First-principles data

compound & symmetry & case & theory & remark & binding energy to the dislocation (positive if they attract, charge +1) [eV] \\
\hline
cubic Si & Fd$\bar{3}$m, No. 227 & interstitial Ga at the 30° Shockley partial, Burgers vector 1/6⟨112⟩, line along ⟨110⟩, glide plane (111), core structure: glide set, with its core atoms paired along the line, one defect per 15.4 Å of line & HSE06 on r2SCAN geometries & the same calculation in r2SCAN missed its lab check & 1.60 \\